DFT results

r2SCAN+rVV10 run on VN(100) grown on ScAl3N4(010) [wurtzite (11-20)] finished: shortest interfacial contact distance = 2.00 Å, interfacial dipole energy = 0.414 eV
r2SCAN+rVV10 run on TiN(100) grown on Ba4As2O(001) (remark: this method failed a lab check: work of separation) finished: work of separation W_sep = 0.649 J/m²
HSE06 + spin-orbit coupling run on ZnTe/MgS0.375Se0.4375Te0.1875 on ZnTe(001) finished: conduction band discontinuity ΔEc (positive if higher in MgS0.375Se0.4375Te0.1875) = -0.200 eV, valence band discontinuity ΔEv (positive if higher in ZnTe) = 1.24 eV, computed Eg(ZnTe) = 1.99 eV, computed Eg(MgS0.375Se0.4375Te0.1875) = 3.03 eV
r2SCAN+rVV10 run on Pnma FeB(001) on I41/a BaWO4(001) (remark: this method failed a lab check: work of separation) finished: work of separation W_sep = 0.998 J/m²
r2SCAN+rVV10 run on RuAl(100) grown on SrO(100) finished: shortest interfacial contact distance = 2.24 Å, interfacial dipole energy = 2.96 eV
r2SCAN+rVV10 run on Rh(001)/BeO(11−20) (wurtzite structure) stack (remark: this method failed a lab check: a work of adhesion's change between two substrates) finished: work of separation W_sep = 1.03 J/m², min(W_sep, 2γ_metal) = 1.03 J/m², contact angle (CA) = 132 °
r2SCAN+rVV10 run on I4/mmm Pt2Si(112) on Fm-3m K2O(111) finished: shortest interfacial contact distance = 3.20 Å, interfacial dipole energy = 3.29 eV
r2SCAN+rVV10 with HSE06 band edges run on single-layer ZrS2/Ti2CCl2 (remark: this method failed a lab check: a barrier's change between two contacts, against spectra) finished: ΦBn = 0.254 eV, ΦBp = 1.73 eV
r2SCAN+rVV10 run on P63/mmc Hf(0001) on P63mc GaN(11-20), fit 4 finished: shortest interfacial contact distance = 2.21 Å, interfacial dipole energy = 0.688 eV
r2SCAN+rVV10 run on ZrGe2(010) grown on fcc Co(100) finished: work of separation W_sep = 3.43 J/m², shortest interfacial contact distance = 2.35 Å, contact potential difference = 0.537 eV
r2SCAN+rVV10 with HSE06 band edges run on Er(0001) contact on PbSe(100) (remark: this method failed a lab check: a barrier's change between two metals on one substrate; 4f levels left out) finished: ΦBp = 0.133 eV
r2SCAN+rVV10 run on CaSnF6(01-12) grown on TiO2(101) [I4_1/amd] finished: work of separation W_sep = 0.707 J/m², shortest interfacial contact distance = 2.14 Å, interfacial dipole energy = 0.630 eV
r2SCAN+rVV10 with HSE06 band edges run on I-42d CdGeAs2(110) on Fm-3m CaO(100) finished: valence band discontinuity ΔEv (positive if higher in CdGeAs2) = 1.77 eV, conduction band discontinuity ΔEc (positive if higher in CdGeAs2) = -3.09 eV
r2SCAN+rVV10 with HSE06 band edges run on I-42d AgAlS2(101) on P4/nmm BaHfN2(001) finished: valence band discontinuity ΔEv (positive if higher in AgAlS2) = -1.79 eV, conduction band discontinuity ΔEc (positive if higher in AgAlS2) = -0.739 eV
r2SCAN+rVV10 with HSE06 band edges run on NbO2(100)/MgF2(100) heterojunction finished: valence band discontinuity ΔEv (positive if higher in NbO2) = 6.21 eV, conduction band discontinuity ΔEc (positive if higher in NbO2) = -1.90 eV
r2SCAN+rVV10 with HSE06 band edges run on P4/nmm SrHBr(001) on R3m InSe(0001) finished: valence band discontinuity ΔEv (positive if higher in SrHBr) = -1.46 eV, conduction band discontinuity ΔEc (positive if higher in SrHBr) = 2.19 eV
r2SCAN+rVV10 run on YCuS2(100) grown on KLaS2(10-14) finished: work of separation W_sep = 0.441 J/m², shortest interfacial contact distance = 2.70 Å, interfacial dipole energy = 1.05 eV
r2SCAN+rVV10 with HSE06 band edges run on Fm-3m Cu(111) on Cmcm BaPdS2(010) (remark: this method failed a lab check: a barrier's change between two metals on one substrate) finished: ΦBn = 0.118 eV, ΦBp = 1.08 eV
r2SCAN+rVV10 run on Gd3GaO6(110) grown on RbTmS2(0001) finished: work of separation W_sep = 0.567 J/m², shortest interfacial contact distance = 2.68 Å, interfacial dipole energy = 1.04 eV
r2SCAN+rVV10 with HSE06 band edges run on vertical YOI/ZrSe2 heterostructure of monolayers (remark: this method failed a lab check: barrier for holes) finished: valence band discontinuity ΔEv (positive if higher in ZrSe2) = 0.863 eV
r2SCAN+rVV10 run on W(110)/MgO(110) (rock salt structure) stack finished: interlayer distance at the interface = 2.25 Å
r2SCAN+rVV10 run on InGaP2(112) [zincblende (110)] grown on Lu2O3(110) finished: work of separation W_sep = 0.779 J/m², shortest interfacial contact distance = 1.94 Å, interfacial dipole energy = 1.74 eV
r2SCAN+rVV10 run on PtCoO2(01-12) grown on Ta2B(101) finished: work of separation W_sep = 3.63 J/m², shortest interfacial contact distance = 1.96 Å, contact potential difference = 1.32 eV
r2SCAN+rVV10 run on Ni3N(0001) grown on CaO(100) (remark: this method failed a lab check: work of separation) finished: work of separation W_sep = 1.29 J/m²